Q: What does r²SCAN give for the Si adatom on Ni/Si-terminated δ-Ni2Si(101) (lowest-energy termination, no surface reconstruction) (remark: not checked against measurements)?
A: The effective formation energy E_f,eff at T = 300 °C, referenced to the stoichiometric bulk is 0.26 eV.

Task: estimate the optB86b-vdW on r2SCAN geometries result for vacancy-assisted Nb migration in orthorhombic Mo₂C [Pbcn] (Mo-site substitution plus Mo vacancy, a < c < b cell convention) (remark: not checked against measurements; activation energies built on it missed their lab check).
Answer: diffusion barrier along [100] 2.58 eV, upper limit on the migration energy for diffusion in all three dimensions 2.61 eV and maximum saddle-point energy of the dopant-moving jumps, with the lowest dopant–vacancy pair as zero 2.24 eV

Task: estimate the RPBE ΔSCF on r2SCAN+rVV10 geometries result for a C atom (in a molecule with no bond to the surface; bonded to 2 C and S) of intact adsorbed PhSH on H-covered Ru(0001) (θ = 1 ML, fcc sites) (at a coverage of 0.99/nm²) (remark: its lab check passed, but had no case like this; a charge-transfer final state, so the main line may lie higher).
Answer: C 1s BE (vs. E_F, one-point calibration to experiment) 285.02 eV

Q: What does r²SCAN give for an O atom (bonded to 2 In and 1 Zn; to 3 In and 1 Zn without the defect; 1.60 Å from the defect) at an O vacancy (charge +2; the missing O was bonded to 3 In and 1 Zn; nearest metals In at 2.3 Å, In at 2.5 Å, In at 2.6 Å, In at 2.8 Å and Zn at 2.9 Å) in non-crystalline In-Zn oxide of metal composition In:Zn = 2:1 (remark: such values missed their lab check; a learned potential made the glass; includes a lasting rearrangement of the glass)?
A: The ¹⁷O C_Q is -4.68 MHz and the EFG asymmetry parameter η is 0.70.

Task: estimate the r²SCAN result for NiGe [Pnma] (MnP-type structure, axes b < a < c, in shear on (101) along [010], other stresses relaxed).
Answer: strain along the plane normal under 1.4% shear 0.0 %, strain along the plane normal under 3.5% shear 0.1 %, strain along the plane normal under 7% shear 0.4 %, strain along the plane normal under 8.8% shear 0.6 % and strain along the plane normal under 10.5% shear 0.8 %

Q: What does r2SCAN+rVV10 give for rock salt Al0.75Sc0.25N with Hf on 4.17% of the cation sites and C on 4.17% of the anion sites (stress-free, one quasi-random Al34Sc12Hf2C2N46 cell) (remark: not checked against measurements)?
A: The a-axis length is 4.207 Å.

Task: estimate the rev-vdW-DF2//r2SCAN+rVV10 result for the etch step *Y + *OH + HBr(g) → *Y-Br + H2O(g) (HBr turning OH into H2O; once the site has reacted with 1 HBr) on bare C-type (bixbyite) Y₂O₃(111) (in-plane cell area of 1.94 nm²) (remark: not checked against measurements).
Answer: activation energy E_a with respect to the adsorbed reactant state 0.52 eV, relative TS energy (separated reactants = 0) 0.20 eV, reverse activation barrier with respect to the adsorbed final state 1.07 eV and overall activation energy (maximum energy rise from any state to any later state, desorption included) 0.55 eV

Q: What does HSE give for a substitutional Cd dopant in Ge (at the measured lattice, charge 0, spin 1, about C3v symmetry, nucleus: Ge with 3 Ge at 2.41 to 2.44 Å and 1 Cd at 2.57 Å, with the most spin, mean of 3 alike) (remark: probably depends on the cell's size; sensitive to the k-mesh)?
A: The Voronoi spin population of the atom is 0.184 electrons, the s-orbital spin population in the atom's PAW sphere is 0.008 electrons, the site-projected net spin of p character (PAW sphere) is 0.103 electrons and the atomic d spin population ρ_d (PAW sphere) is 0.003 electrons.

Q: What does r²SCAN give for cubic SrTiO₃ (Pm-3m) with a 12.5% Si fraction on the Ti sublattice (2.1×10²¹ cm⁻³) (neutral dopants on a regular lattice, r2SCAN cell of the dopant-free crystal, SOC off) (remark: the same calculation in HSE06 missed its lab check)?
A: The calculated change in E_g with doping (host-like valence edge to host-like conduction edge) is -0.068 eV.

Task: estimate the PBEsol ΔSCF on r2SCAN geometries result for Al on Hf's site next to interstitial Cu in monoclinic HfO2 [P21/c] (charge 0, atom: Al with 5 O at 1.79 to 2.04 Å and 1 Cu at 2.42 Å, part of the defect) (remark: such values missed their lab check, which had only other elements).
Answer: Al 2p binding energy minus that of aluminum substituting for hafnium in charge state -1 -0.02 eV

Task: estimate the r2SCAN+rVV10//rev-vdW-DF2 result for CH₂CHCHC on θ-CuAl₂(101), Al/Cu termination (remark: the same calculation in rev-vdW-DF2 missed its lab check; the surface itself rearranges).
Answer: E_f (vs. CH₄(g), H₂(g)) 5.33 eV

Task: estimate the HSE06 on r2SCAN+rVV10 geometries result for double-layer MoSSe with AbA BcB stacking order and S-terminated outer surfaces (planes S, Mo, Se, Se, Mo, S) (-2% in-plane biaxial strain, sites labeled bottom to top, uppercase for anions and lowercase for cations) (remark: not checked against measurements).
Answer: energy difference between the two topmost valence bands at K 34 meV and ΔV (electrostatic potential averaged over atomic sites, top layer − bottom layer) -26.2 mV

Q: What does HISS give for an O vacancy with added F near the interface of amorphous ZrO2 on amorphous SiO2 (0.3 Å into the amorphous ZrO2 from interface 1) (remark: one site in one model; shallow levels aren't counted)?
A: The stable charge state q at E_F = E_V (amorphous ZrO₂) is 1 e and the q at E_F = E_CBM of amorphous ZrO₂ is -1 e.

Q: What does rev-vdW-DF2//r2SCAN+rVV10 give for the ligand transfer F* + Zn(CH3)2 → CH3* + ZnF(CH3), which hands CH3 to a top Al atom (originally bonded to 2 O and 2 F) on fluorinated (0001)-oriented alpha-phase Al₂O₃, fluorine areal density 10.2×10¹⁴ cm⁻² (cell area 1.37 nm²) (remark: not checked against measurements; the starting site has a lower form)?
A: The ΔE of the deepest bound state found vs. the separated reactants is -1.03 eV and the ΔE (most strongly bound state found → separated products) is 1.51 eV.

Q: What does optB88-vdW//rev-vdW-DF2 give for the elementary step Ir(acac)(CO)₂* → Ir(CO)₂* + acac* on Ir(111) predosed with B to 23.0 per nm² (1.61 nm² cell, acac: acetylacetonate) (remark: the same calculation in rev-vdW-DF2 missed its lab check on clean surfaces' barriers; the layer has a lower arrangement that the search missed; the search may have missed a lower arrangement of the layer; DFT didn't follow the whole path)?
A: The activation energy from the adsorbed reactant is 0.67 eV, the apparent activation energy relative to the gas-phase reactant is -1.88 eV and the difference in gas-referenced transition-state energy between the covered and clean surfaces (covered − clean) is -0.10 eV.

Task: estimate the r²SCAN result for an O atom (neighbours Ga at 1.86 Å (which has 4 O), Ga at 1.89 Å (5 O), In at 2.08 Å (4 O); 3.21 Å from the defect) at an O vacancy holding one H (charge 0; as H on metal; the missing O was bonded to 1 In and 2 Ga; nearest metals Ga at 1.7 Å, Ga at 2.1 Å, In at 3.0 Å, Ga at 3.2 Å and Ga at 3.3 Å) in a-InGaZnO (In:Ga:Zn = 1:4:1) (remark: a learned potential made the glass; it may ionize in a larger cell; this form is never the stable one in HSE06).
Answer: s-orbital spin population in the atom's PAW sphere 0.006 electrons and spin-up minus spin-down p occupancy of the atom's PAW sphere 0.045 electrons

Q: What does DD-r2SCAN give for a Cr-on-B substitution in cubic BN [F-43m] (total magnetization (μB): 3 for q = 0, 4 for q = -1) (remark: such values missed their lab check)?
A: The Franck–Condon energy E_FC in final charge state 0, from the ground-state geometry of initial charge state -1 is 0.60 eV, the Huang–Rhys factor in charge state 0, starting from the geometry of charge state -1 is 8.0, the effective mode energy in charge state 0, one-dimensional 0/-1 configuration coordinate is 64 meV, the Franck–Condon energy E_FC in final charge state -1, from the ground-state geometry of initial charge state 0 is 0.60 eV, the Huang–Rhys factor in charge state -1, starting from the geometry of charge state 0 is 7.8 and the effective mode energy in charge state -1, one-dimensional 0/-1 configuration coordinate is 65 meV.

Task: estimate the HSE06-D3(BJ)//r2SCAN+rVV10 result for the etch step (*Si)2GeH2 → the surface without it + GeH2(g) (GeH2 leaving; once the site has reacted with 1 H2) on (2×1)-reconstructed Si₀.₅Ge₀.₅(100) surface with each dimer atom terminated by one hydrogen atom (at the Ge that starts bonded to H at 1.53, H at 1.54, Si at 2.39 and Si at 2.40 Å, whose 2.40 Å bond breaks, whose 2.39 Å bond breaks, 1.22 nm² cell) (remark: r2SCAN+rVV10 missed its lab check on desorption; one random arrangement of the alloy).
Answer: reaction energy to separated products 4.53 eV

Q: What does r2SCAN+rVV10 give for one H2O molecule in glassy MgSiO₃ (at one cell's bottleneck, in a ring of 1 Mg, 5 Si and 6 O atoms, centred 1.23 Å from the nearest atom of the undisturbed glass, closest contact H to O 1.51 Å) (remark: not checked against measurements; a learned potential made the glass; bonds of the glass change; for the intact gas, which may also react with the glass; one of the path's saddles is unconfirmed, so the barrier may be too low; a lower path may be missing)?
A: The permeation barrier (highest point on the lowest-barrier path through the glass, relative to the free gas) is 0.94 eV, the energy barrier for diffusion along the easiest path through the glass (highest point minus lowest-energy site) is 2.52 eV and the ΔZPE (permeation barrier) is 0.12 eV.

Q: What does r2SCAN ΔSCF on HSE06 geometries give for a Si atom (bonded to 2 O at 1.63 to 1.66 Å, 1 N at 1.72 Å and 1 Si at 2.30 Å; 1.4 Å from the defect's centre; 0.5 Å into the amorphous SiO2 from the interface) at an O vacancy (charge 0; 0.2 Å into the amorphous SiO2 from the interface) in a stack of SiO2 on Si3N4 (remark: atoms' shifts narrowly missed their lab check; one small model of the interface; the frozen core made Si's shifts 12% too large in test molecules; includes this model's interface dipole)?
A: The Si 2p CLS vs. mean BE inside defect-free a-Si₃N₄ is 0.27 eV.

Task: estimate the PW6B95-D3(BJ)//ωB97X-D3(BJ) result for the SiH₂I₂···HN(CH₃)₂ precursor complex on the gas-phase protolysis pathway to SiH₂IN(CH₃)₂ + HI (spin multiplicity 1) (remark: not checked against measurements).
Answer: enthalpy minus the summed enthalpies of the isolated reactants, all at 298 K -32.8 kJ mol⁻¹

Task: estimate the r2SCAN on PBEsol geometries result for W randomly substituted for Rh in cubic Rh [Fm-3m] (N_defects/N_sites = 5.8/100).
Answer: approximate Rh share of the projected DOS at the Fermi level 97 % and approximate W share of the projected DOS at the Fermi level 3 %

Task: estimate the HSE06 ΔSCF on r2SCAN+rVV10 geometries result for a C atom (in C5HF6O2; bonded to 3 F and C; one of 2 alike) of reacted hexafluoroacetylacetone (enol) (split into C5HF6O2 (on N and Si) and H (on N)) on adsorbate-free β-Si₃N₄(0001) (at a coverage of 0.67/nm²) (remark: not checked against measurements; the surface is metastable, as it has a lower form; other products may be lower).
Answer: carbon 1s core-level shift relative to C bonded to 3 F and C in hexafluoroacetylacetone vapour, averaged over 2 such atoms -1.84 eV

Task: estimate the ωB97M-V/SMD//B3LYP-D4 result for the aqueous oxidation of the Si-H bond of SiH-H on an edge of a ten-atom cage cut from silicon and capped with H, as on a (100) face (a cluster model of silicon) by H2O2 with HF (3 further explicit waters, etchant at 1 mol/L, its parts already together, one-step oxidation) (remark: this method missed its lab check).
Answer: free energy of the pre-reaction complex with respect to the isolated reactants at 25 °C 25.7 kJ mol⁻¹, free energy of activation relative to isolated reactants at 25 °C for silicon–oxygen and hydrogen–oxygen bond formation with silicon–hydrogen and oxygen–oxygen bond cleavage and transfer of 4 H 138.1 kJ mol⁻¹ and G(product complex) − G(separated reactants) at 25 °C -392.3 kJ mol⁻¹

Task: estimate the HSE06 on r2SCAN geometries result for an In atom (bonded to 5 O at 2.06 to 2.22 Å) in a-InGaZnO (In:Ga:Zn = 3:2:1) (defect-free, melt-quenched sample 8) (remark: such values missed their lab check, which had only other elements; a learned potential made the glass).
Answer: QCC C_Q for In-115 -175 MHz

Task: estimate the harmonic transition-state theory on RPBE//rev-vdW-DF2 result for the reaction HCl* → Cl* + H* on Si-terminated tetragonal WSi2(112) precovered with 7.2 N per nm² (1.24 nm² cell) (remark: the saddle has no imaginary mode on a rigid slab; the surface itself rearranges; any barrier to entering the layer is left out).
Answer: log₁₀ of the reaction probability per gas-surface collision at 300 °C, without blocking by the layer -4.7

Q: What does LAK on r2SCAN geometries give for a Zn atom (with a share of the trapped electrons; neighbours O at 1.99, 2.03 and 2.10 Å; nearest metal Zn at 2.64 Å; 2.45 Å from the defect) at interstitial H (charge -1; as a hydroxyl; nearest metals Zn at 2.4 Å, Zn at 2.6 Å, Zn at 2.6 Å, Zn at 2.6 Å and Zn at 2.7 Å) in non-crystalline Ga-Zn oxide of metal composition Ga:Zn = 1:2 (remark: such values missed their lab check; a learned potential made the glass; metals trap two of the electrons, and in HSE06 such forms are almost never as stable as charge +1; includes a lasting rearrangement of the glass)?
A: The ⁶⁷Zn NQCC (C_Q) is 17.1 MHz and the EFG asymmetry parameter η is 0.09.

Task: estimate the G0W0@ωB97X-D3(BJ)//ωB97X-D3(BJ) result for gaseous HfF4(py) (name: tetrafluoro(pyridine)hafnium) (remark: not checked against measurements).
Answer: E_B of occupied level 1 (numbered from the HOMO, degenerate levels grouped) 10.7 eV, E_B of occupied level 2 (numbered from the HOMO, degenerate levels grouped) 11.6 eV, E_B of occupied level 3 (numbered from the HOMO, degenerate levels grouped) 12.1 eV, E_B of occupied level 4 (numbered from the HOMO, degenerate levels grouped) 13.8 eV, E_B of occupied level 5 (numbered from the HOMO, degenerate levels grouped) 14.1 eV and E_B of occupied level 6 (numbered from the HOMO, degenerate levels grouped) 14.2 eV

Task: estimate the B2GP-PLYP-D3(BJ)//ωB97X-D3(BJ) result for the gas-phase dissociative ionization e⁻ + LaH(OEt)2 → La(OEt)2⁺ + H + 2 e⁻ (remark: not checked against measurements).
Answer: thermochemical threshold at 0 K 7.40 eV

Task: estimate the r²SCAN result for an In atom (with a share of the trapped electrons; neighbours O at 2.14, 2.20 and 2.22 Å; nearest metal Ga at 2.70 Å; 2.21 Å from the defect) at an O vacancy holding one H (charge -1; as H on metal; the missing O was bonded to 1 In and 2 Ga; nearest metals Ga at 1.6 Å, Ga at 2.0 Å, In at 2.2 Å, Ga at 3.3 Å and Ga at 3.3 Å) in non-crystalline In-Ga oxide of metal composition In:Ga = 1:5 (remark: not checked against measurements; a learned potential made the glass; metals trap two of the electrons, and in HSE06 such forms are almost never as stable as charge +1; without the cell's charged background, about 0.2 eV higher per unit of positive charge; with the core hole its sign may differ).
Answer: initial-state contribution to the In 1s binding energy shift from the average over In atoms in the defect-free film 0.13 eV and initial-state ΔBE(In 1s) vs. the same atom without the defect -0.12 eV

Task: estimate the rev-vdW-DF2 result for the reaction CH3NH2* → CH3NH* + H* on Al/Ru-terminated RuAl(110).
Answer: transition-state N–H bond length for the bond being broken 1.41 Å, magnitude of the TS imaginary frequency with the slab atoms held fixed 1102 cm-1, net Bader charge of the adsorbate at the transition state -0.36 e and ZPE correction to the forward barrier -0.21 eV

Task: estimate the binary-encounter-Bethe (BEB) theory on G0W0 levels//ωB97X-D3(BJ) result for gaseous Cu(nacnac)(NCMe) (name: (acetonitrile)(N,N'-dimethyl-2,4-pentanediiminato)copper) (remark: not checked against measurements).
Answer: electron-impact ionisation rate coefficient for Maxwellian electrons at kT = 2 eV 1.6e-15 m³/s, electron-impact ionisation rate coefficient for Maxwellian electrons at kT = 3 eV 9.1e-15 m³/s, electron-impact ionisation rate coefficient for Maxwellian electrons at kT = 5 eV 4.9e-14 m³/s and electron-impact ionisation rate coefficient for Maxwellian electrons at kT = 10 eV 2.3e-13 m³/s